Calculated properties

When Sb on the Si site in B20 RuSi is calculated with HSE06 (remark: this charge state isn't settled), the r_min(Sb–Ru), charge state q = -1 is 2.50 Å and the Sb off-site displacement, q = -1 is 0.03 Å.